Calculated properties

| Compound | Symmetry | System | Functional | Result |
|---|---|---|---|---|
| (010)-oriented V2HfTa2C5 surface | Immm, #71 | 8.8 Å thick layer | DFT-PBEsol | work function 3.75 eV |
| TaW2 | Fmmm | (001) surface, 13.5 Å film | SevenNet-l3i5 (machine-learned potential) | surface energy 2.91 J/m² |